DFT results

compound, space group, system, theory, remark, result
"TiN(111) surface with a full O monolayer at bulk-continuation N sites, one in three O present as O-H", -, "MoCl5 adsorbed, 0.93 nm² cell, gas at 10 Pa", transition-state theory on rev-vdW-DF2//r2SCAN+rVV10, not checked against measurements; includes a rearrangement of the surface, "common logarithm of the fraction of sites occupied by the intact molecule at equilibrium at 250 °C, disregarding reactions 0.0"
the gas-phase reaction BH2OCH(CH2N(CH3)2)(CH3) → CH3N(CH3)CH2CHCH2 + BH2OH, -, -, optB88-vdW//PBE0-D3(BJ), the same calculation in ωB97M-V missed its lab check on main-group barriers, enthalpy of activation at 298 K for a single step 236.7 kJ mol⁻¹
amorphous indium gallium zinc oxide with an atomic ratio of In:Ga:Zn = 1:3:2, -, "Ga atom (neighbours O at 1.87, 1.88 and 1.89 Å; H at 1.56 Å; nearest metal Ga at 2.97 Å; 1.56 Å from the defect) at an O vacancy holding two H (charge +1; as two H on metals; the missing O was bonded to 1 In, 1 Ga and 2 Zn; nearest metals Ga at 1.7 Å, Zn at 1.9 Å, Zn at 2.3 Å, In at 2.8 Å and Zn at 3.5 Å)", LAK on r2SCAN geometries, a learned potential made the glass; the isotropic part lacks core polarization; this form is never the stable one in HSE06, ⁶⁹Ga isotropic hyperfine coupling constant 77.8 MHz; ⁶⁹Ga hyperfine tensor principal component with the smallest absolute value 72.8 MHz; principal ⁶⁹Ga HFCC (middle in magnitude) 74.0 MHz; largest-magnitude ⁶⁹Ga A-tensor principal component 86.7 MHz
amorphous InGaZnO4 quenched at 3 K/ps, -, "In atom (bonded to 5 O; 2.48 Å from the defect) at interstitial H (charge +1; as a hydroxyl; nearest metals Zn at 2.4 Å, Zn at 2.4 Å, In at 2.5 Å, Ga at 2.6 Å and Ga at 2.9 Å)", DFT (r2SCAN), "such values missed their lab check, which had only other elements; a learned potential made the glass; includes a lasting rearrangement of the glass", ¹¹⁵In NQCC (C_Q) 230 MHz; quadrupolar asymmetry 0.20
beta-Si3N4, -, "H interstitial paired with substitutional Ti on the Si site, charge -1", DFT (r2SCAN), such values missed their lab check, "N 1s ΔBE (initial state, defective minus perfect crystal, 2-atom average at 1.8 Å from the defect center) -1.46 eV; initial-state N 1s ΔBE referenced to the defect-free host (1 atom, distance to defect center 2.4 Å, algebraic minimum over 2 nonequivalent sites at that distance) -0.81 eV; N 1s BE(defective) − BE(pristine), initial state only, single atom, higher-valued of 2 kinds of site at 2.4 Å from the defect centre -0.11 eV; initial-state N 1s core-level binding energy shift relative to the pristine crystal for an atom 2.6 Å from the defect center -0.75 eV; initial-state N 1s core-level binding energy shift relative to the pristine crystal for an atom 2.7 Å from the defect center -0.86 eV; N 1s ΔBE (initial state, defective minus perfect crystal, 2-atom average at 2.9 Å from the defect center) -0.53 eV"
baddeleyite-type TiO2 with 3 Hf for Ti in 8 formula units, -, "one quasi-random cell, stress-free, space group P1", HSE06 on r2SCAN+rVV10 geometries, not checked against measurements; the baddeleyite-type cell's phonons weren't tested, calculated energy band gap 4.16 eV
"F_i defect in amorphous In-Ga oxide, cation ratio In:Ga = 1:5", -, "charge -1, as a fluoride ion, with F bonded to Ga at 1.99 Å, In at 2.20 Å", DFT (r2SCAN), a learned potential made the glass, "highest defect-mode frequency in the harmonic, fixed-host approximation 350 cm^-1; Bader partial charge on that fluorine -0.79 e"
gas-phase reaction AlH2(MeCp) → AlH(MeCp) + H, -, -, RPBE//PBE0-D3(BJ), not checked against measurements, enthalpy of reaction at 298 K 304.4 kJ mol⁻¹
3C-SiC, F-43m, "Be on Si's site, charge -2, no free-carrier scattering", r2SCAN + T-matrix and Boltzmann transport, this method missed its lab check on dopants that give free carriers; the defect's scattering is probably a little low; the change in the bonds probably reaches beyond the atoms calculated, κL at 300 K with 1 × 10¹⁷ defects/cm³ 505 W/(m K); phonon heat conductivity for 1 × 10¹⁸ defects per cubic centimetre at 300 K 503 W/(m K); κL at 300 K with 1 × 10¹⁹ defects/cm³ 488 W/(m K); phononic thermal conductivity at 300 K with 1 × 10²⁰ defects per cubic centimeter 394 W/(m K); 300 K lattice thermal conductivity at a defect density of 1E21 cm-3 214 W/(m K)
Si-Si scission by HF(aq) (Si model cluster: Si(SiH3)2(OH)-SiH3), -, "1 further explicit water, etchant at 1 mol/L, associative path", ωB97M-V/SMD//B3LYP-D4, "this method missed its lab check; no saddle was found, so a constrained structure stands in for it", electronic energy of the second transition state relative to the separated reactants (Si-Si breaks and H transfer) 90.1 kJ/mol
m-HfO2, -, "substitutional Te on the O site, in its lowest form at each charge", DFT (r2SCAN), not checked against measurements, "P_min (q = 0), lowest principal value of the elastic dipole tensor Pij (P > 0 for expansion) 6.4 eV; middle principal value of the elastic dipole tensor Pij at q = 0 (positive = expands the crystal) 19.0 eV; elastic dipole tensor, max. principal value (q = 0, > 0 for expansion) 41.1 eV"
Cu(acac)2* + O* → Cu(CH3C(O)CHC(CH2)O)(acac)* + OH* on Cu(111), -, acac: acetylacetonate, harmonic transition-state theory on rev-vdW-DF2, "this method missed its lab check on barriers; the barrier may be too low, as DFT didn't follow the whole path; a lower minimum lies just before the saddle", "log₁₀(k1/s⁻¹), forward step, per site with θ = 1 for each adsorbed reactant, T = 200 °C 9.1; log₁₀(k1/s⁻¹), forward step, per site with θ = 1 for each adsorbed reactant, T = 300 °C 9.6; log₁₀(k1/s⁻¹), forward step, per site with θ = 1 for each adsorbed reactant, T = 400 °C 10.0"
pair of neutral Se and Hg atoms in vacuum, -, "lowest electronic state found, spin-unrestricted", scalar-relativistic ωB97M-V, unlike r2SCAN's, Nα − Nβ at R = 0.35 Å 2; Nα − Nβ at R = 0.45 Å 0.00; Nα − Nβ at R = 2.4 Å 0.00
low-cristobalite SiO2(101) carrying 4.9 single silanol (≡Si–OH) sites per nm², -, "etch step (*O)SiF3 + CF4(g) → *OCF3 + SiF4(g) (CF4 breaking the last Si-O back bond; once the site has reacted with 2 HF), 1.63 nm² cell", RPBE//r2SCAN+rVV10, not checked against measurements, adsorption energy ΔE_ads of the unreacted species (more negative = more strongly bound) 0.25 eV; reaction energy ΔEr (free reactants → free products) -0.20 eV; ΔE (separated reactants → adsorbed products) 0.37 eV; desorption energy of the gas-phase product -0.58 eV
clean Si(001)-2×1, -, "reaction Si2H6(g) → Si2H5* + H* (dissociative adsorption) at facing atoms of two dimer rows (bare Si and bare Si), 2.36 nm² cell", HSE06-D3(BJ)//r2SCAN+rVV10, not checked against measurements, E_ads of the unreacted molecule (negative = bound) -0.83 eV
Mo, No. 229, "W diffusing by the vacancy mechanism, on Mo's site, paired with a vacancy of Mo", PBEsol on r2SCAN geometries, not checked against measurements, "barrier to long-range 3D migration 1.47 eV; highest saddle-point energy for solute jumps, relative to the most stable solute–vacancy pair 1.47 eV; binding energy of the solute–vacancy pair (positive values mean binding) 0.00 eV"
N on O's site in amorphous In-Ga-Zn oxide (In:Ga:Zn = 1:4:1), -, "at an O site originally bonded to Ga at 1.80 Å, Ga at 1.81 Å, Ga at 2.03 Å", HSE06 (relaxed in HSE06), "a learned potential made the glass; not checked against measurements, and a related check on crystals missed; one site in one model", (0/−) level's depth below the conduction band minimum 0.62 eV; (0/−) level relative to the valence band maximum 2.28 eV
CH2NH2 on the Si-terminated (111) surface of C54-phase TiSi2, -, -, rev-vdW-DF2, -, adsorbate net charge from Bader charge analysis -0.60 e; adsorption-induced work function change at a coverage of one adsorbate per 1.36 nm² -0.55 eV; ω_max of the adsorbate (harmonic) 3408 cm^-1
O at the asymmetric 77° grain boundary (9 -5 -4 -3)/(-3 8 -5 -7) in hcp Ru, -, "lowest arrangement found, 8.69 solute atoms per nm²", LAK + Landauer transport, the same calculation in r2SCAN missed its lab check on pure metals' clean boundaries; the solute changed the boundary's structure; a lower structure may exist, additional specific resistance due to the solute 0.311 fΩ m²; areal resistance 1.02 fΩ m²; 1 − T̄ for electrons incident from the (9 -5 -4 -3) grain (T̄ = mean transmission probability) 60.5 %; 1 − T̄ for electrons incident from the (-3 8 -5 -7) grain (T̄ = mean transmission probability) 63.5 %; areal Landauer conductance 0.6057 ×10¹⁵ S/m²
third transition state in the aqueous cleavage of the Si-O bond of Si(OSi(OH)3)2F-OSi(OH)3 (a cluster model of SiO2) by water, -, "3 further explicit waters, in pure water, associative path; at this point: H transfer", B3LYP-D4/C-PCM, -, Si–O distance to the leaving group 1.862 Å; unsigned wavenumber of the imaginary mode 636 cm^-1
a-In-Ga-O (cation ratio In:Ga = 1:2), -, "O atom (neighbours Ga at 1.95 Å (which has 5 O), In at 2.10 Å (6 O), In at 2.11 Å (6 O); 3.62 Å from the defect) at an O vacancy (charge 0; the missing O was bonded to 2 In and 1 Ga; nearest metals Ga at 1.6 Å, In at 1.9 Å, In at 2.4 Å, Ga at 3.0 Å and Ga at 3.4 Å)", LAK ΔSCF on r2SCAN geometries, not checked against measurements; a learned potential made the glass, O 1s binding energy relative to the average for oxygen in the defect-free film -1.08 eV
pristine NiAl (110) facet, -, "C atom (bonded to 2 Ni and 3 Al of the surface) of reacted CF (split into C (on Al and Ni) and F (on Al)), coverage 1.08 per nm²", RPBE ΔSCF on r2SCAN+rVV10 geometries, not checked against measurements; other products may be lower, "C 1s binding energy shift relative to C bonded to 4 H in gas-phase CH4, with the work function of the adsorbate-free surface added -3.64 eV"
gas-phase dissociative electron attachment e⁻ + CH2OMe → HCHO + CH3⁻, -, parent molecule: methoxymethyl radical, CCSD(T)//ωB97X-D3(BJ), not checked against measurements, thermochemical threshold at 0 K 0.24 eV
a regular Zn-O bond near the interface of amorphous HfO2 on amorphous In3GaZn2O8, -, "0.4 Å into the amorphous HfO2 from interface 2, total charge 0, reaction: Zn-O + H2 → Zn-H + H-O", r2SCAN+rVV10, one path at one site in one model; the bonds that change differ from those named; not checked against measurements, "activation energy of the forward reaction 0.85 eV; Ea,rev 0.79 eV; reaction energy, ΔE 0.06 eV"
amorphous In-Ga-Zn oxide (In:Ga:Zn = 3:1:2), -, "In atom (bonded to 6 O at 2.08 to 2.29 Å), defect-free, quenched sample 4", r2SCAN with semicore states, "such values missed their lab check, which had only other elements; a learned potential made the glass", ¹¹⁵In NQCC (C_Q) 199 MHz
PtCl2(CO)2 + Zn(C2H5)2 → Pt(C2H5)Cl(CO)2 + Zn(C2H5)Cl (gas-phase ligand exchange), -, -, ωB97X-D3(BJ), -, "Pt–Cl interatomic distance for the bond that reacts in the first reactant 2.28 Å; Mayer bond order in reactant 1 of the Pt–Cl bond involved in the reaction 0.81; q(Pt) (Hirshfeld, reactant 1) 0.33 e; length of the zinc–carbon bond that reacts in the second reactant 1.96 Å; Mayer bond order of the reacting Zn-C bond in the second reactant 0.97; Hirshfeld (stockholder) charge of zinc in the second reactant 0.48 e"
reaction between the adsorbates Ti(N(CH3)2)2Cl2 and AlCl2 that leaves Ti(N(CH3)2)2Cl and AlCl3 bound to the aluminum-terminated (110) face of Al3Ti, -, -, harmonic transition-state theory on optB88-vdW//rev-vdW-DF2, the same calculation in rev-vdW-DF2 missed its lab check on barriers, "log₁₀(k1/s⁻¹), forward step, per site with θ = 1 for each adsorbed reactant, T = 200 °C 7.9; log₁₀(k1/s⁻¹), forward step, per site with θ = 1 for each adsorbed reactant, T = 300 °C 8.7; log₁₀(k1/s⁻¹), forward step, per site with θ = 1 for each adsorbed reactant, T = 400 °C 9.3; lg(k_rev/s⁻¹) at 300 °C, site-normalised, unit coverages 6.7"
adsorbate-free AlN(11-20), -, "neutral Si atom on Al's site, 1.07 nm² cell", HSE06-D3(BJ)//r2SCAN+rVV10, "its k-points omit Γ, so the gap may be too wide; the reference has a trapped carrier, so it depends on that one's depth", "calculated gap of the thin slab with its surface states (with Si in the top atomic layer) 2.53 eV; highest occupied level of the slab (with Si in the top atomic layer, relative to vacuum) -4.51 eV; lowest unoccupied level of the slab (with Si in the top atomic layer, relative to vacuum) -1.98 eV; calculated gap of the thin slab with its surface states (with Si in the second atomic layer) 1.34 eV; highest occupied level of the slab (with Si in the second atomic layer, relative to vacuum) -3.52 eV; lowest unoccupied level of the slab (with Si in the second atomic layer, relative to vacuum) -2.18 eV"
TaTe4, P4/mcc, r2SCAN structure, r2SCAN with spin–orbit coupling, "without dispersion, so weakly bound layers or chains may lie too far apart", "ballistic-limit conductance per cross-sectional area, current crossing the (001) plane 0.245 ×10¹⁵ S/m²; ballistic-limit conductance per cross-sectional area, current crossing the (100) plane 0.121 ×10¹⁵ S/m²; ballistic-limit conductance per cross-sectional area, current crossing the (110) plane 0.120 ×10¹⁵ S/m²; ballistic-limit conductance per cross-sectional area, current crossing the (101) plane 0.202 ×10¹⁵ S/m²; ballistic-limit conductance per cross-sectional area, current crossing the (111) plane 0.178 ×10¹⁵ S/m²"
gas-phase dissociation Rh(C5Me5)(CO)2⁺ → Rh(CO)2 + C5Me5⁺, -, -, ωB97M-V//ωB97X-D3(BJ), not checked against measurements, ΔE_diss(0 K) 3.98 eV
2×1-reconstructed (100) face of germanium with one hydrogen atom chemisorbed on every dimer atom, -, "band of the umbrella of CH3 bonded to Si (3 modes per cell) at the reacting site after the step Ge-H* + SiMe3(NMe2) → Ge-SiMe3* + HNMe2, 1.3 nm² cell", DFT-PBEsol, the product may have lower forms, intensity-weighted mean harmonic frequency 1201 cm^-1
gas-phase protonolysis TS for In(CH3)3 + CH3OH → In(CH3O)(CH3)2 + CH4, -, singlet path, ωB97X-D3(BJ), -, H-C distance (forming bond) 1.44 Å; H–C Mayer bond order (forming bond) 0.47